According to optB88-vdW//rev-vdW-DF2, decomposition of surface-bound cyclo[C(C(CH₂)(CH₃))CHCHC(CH₃)CHCH] to adsorbed cyclo[C(C(CH₂)₂)CHCHC(CH₃)CHCH] and adsorbed H over Ru(101̄5) (remark: not checked against measurements) has a reaction energy (each species adsorbed separately) of -0.20 eV. At the DFT (r2SCAN) level, interstitial O at the coincidence interface of C54 TiSi2(001) with bcc Ta(110) (one solute atom per 1.18 nm², matched at 6:15 surface cells, rotated by 10.7°, Ta strained by 1.6% and 0.2%, with a the shortest axis and c the longest) (remark: not checked against measurements; an idealized interface, with no sites tried inside the Ta; the conductor would break within itself first) shows a free-surface segregation energy from an interstitial site in bulk TiSi2 (negative if bound) (solute on the TiSi2 fracture surface) of -3.44 eV. At the r2SCAN ΔSCF on r2SCAN+rVV10 geometries level, a C atom (in a molecule with no bond to the surface; bonded to 3 H and N; one of 4 alike) of intact adsorbed Zr(NEtMe)4 on SiO₂ (amorphous, 4.1 surface OH per nm²) (coverage 0.69 per nm²) (remark: not checked against measurements; one small patch, and a learned potential made the glass; the surface is metastable, as it has a lower form; at best metastable, as a reacted form is lower) shows a core-level C 1s binding-energy shift (relative to C bonded to 3 H and N in gaseous Zr(NEtMe)4) of 0.14 eV, an initial-state part of the C 1s shift (relative to C bonded to 3 H and N in gaseous Zr(NEtMe)4) of 0.68 eV and a final-state (screening) part of the C 1s shift (relative to C bonded to 3 H and N in gaseous Zr(NEtMe)4) of -0.54 eV. According to rev-vdW-DF2, the elementary step CH₃CHCH₂* → CH₂CHCH₂* + H* at the Co/Si-terminated (110) surface of CoSi₂ (remark: not checked against measurements) has a reaction energy (each species adsorbed separately) of 0.42 eV.